Simulation summary

Formula, System, Functional, Remark, Franck-Condon photoionization energy for electron release from charge -5 [eV], "Vertical PL energy, valence band hole captured by the defect at q = -5 [eV]"
ferroelectric orthorhombic HfO₂, "Ta(Hf) center, total spin moment of 1 μB in the -4 charge state and 0 μB in the -5 charge state", DD-r2SCAN, an unsure charge correction; such values missed their lab check, 1.43, 5.45